DFT results

compound & symmetry & theory & remark & magnetic moment per atom [μB per atom] \\
\hline
Hg$_4$MnAl$_2$Te$_8$ (mercury manganese aluminum telluride) & I-4m2 & r2SCAN+rVV10 & - & 0.00 \\
MgCd3S4 & Pmn21 & hybrid DFT (HSE06) & - & 0.00 \\
Ca$_7$PbPt$_{24}$O$_{48}$ (calcium lead platinum oxide) & Cmmm & DFT (r2SCAN) & - & 0.00 \\
3R-Lu$_2$CCl$_2$ & - & r2SCAN+rVV10 & - & 0.00 \\
CaLa2HfO6 & R-3 & hybrid DFT (HSE06) & - & 0.00 \\
NaBaSn intermetallic & Imm2 & r2SCAN+rVV10 & - & 0.00 \\
Ti$_8$SiO$_{48}$C$_{15}$ & P1 & r2SCANh & - & 0.00 \\
Gd$_7$BiNb$_8$O$_{32}$ (gadolinium bismuth niobium oxide) & C2 & DFT (r2SCAN) & the magnetic order is undecided & 0.15 \\
PrSeBr & P2$_1$/c & r2SCAN+rVV10 & 4f moments left out & 0.00 \\
Cr5Si & Cmmm & DFT (r2SCAN) & - & 0.00 \\
AuP (gold phosphide) & Imma & hybrid DFT (HSE06) & - & 0.00 \\
Pr$_2$NBrCl$_2$ & Ibam & r2SCAN+rVV10 & 4f moments left out & 0.00 \\
Sc$_2$MgO (scandium magnesium oxide) & P6$_3$/mmc & DFT (r2SCAN) & - & 0.00 \\
BaCuSb$_2$ (barium copper antimonide) & Cmcm & r2SCAN+rVV10 & - & 0.00 \\
Mn$_3$GaN (manganese gallium nitride) & Pm-3m & DFT (r2SCAN) & - & 0.69 \\
Ba$_5$In$_4$Bi$_5$ intermetallic & P4nc & DFT (r2SCAN) & - & 0.00 \\
Ba$_{24}$RhSn$_7$O$_{40}$ (barium rhodium tin oxide) & I-4 & DFT (r2SCAN) & the magnetic order is undecided & 0.01 \\
Bi$_7$MnGa$_{16}$S$_{32}$ (bismuth manganese gallium sulfide) & I4 & DFT (r2SCAN) & the magnetic order is undecided & 0.07 \\
Sc$_6$Ru$_5$Zn intermetallic & Immm & DFT (r2SCAN) & - & 0.00 \\
Sc$_3$AsTe$_2$ & C2/m & DFT (PBEsol) & - & 0.00 \\
orthorhombic Y2Mo3O12 & Pbcn & r2SCAN+U & - & 0.00 \\
Sc$_3$GeTe$_2$ & Immm & r2SCAN+rVV10 & - & 0.00 \\
Cu$_{16}$ScIn$_7$O$_{32}$ (copper scandium indium oxide) & C2 & r2SCAN+U & - & 0.00 \\
Mn$_2$Ti Laves phase & - & DFT (r2SCAN) & - & 0.00 \\
Ca$_3$MgSe$_4$ (calcium magnesium selenide) & Cmmm & r2SCAN+rVV10 & - & 0.00 \\
Ni$_6$InTe$_2$ (nickel indium telluride) & I4mm & DFT (PBEsol) & - & 0.00 \\
Zr$_2$TcTl intermetallic & P4/mmm & DFT (r2SCAN) & - & 0.00 \\
La$_5$Ge$_3$N & P6$_3$/mcm & r2SCAN+rVV10 & - & 0.00 \\
Gd$_5$Sb$_3$ (gadolinium antimonide) & P6$_3$/mcm & r2SCAN+rVV10 & - & 4.82 \\
Sr$_3$MgV$_{12}$O$_{32}$ (strontium magnesium vanadium oxide) & C2/m & r2SCAN+U & the magnetic order is undecided & 0.08 \\
Ti$_6$N$_5$ (titanium nitride) & C2/m & r2SCAN+rVV10 & - & 0.00 \\
alpha-Ga4GeO8 & C2/m & r2SCAN+rVV10 & - & 0.00 \\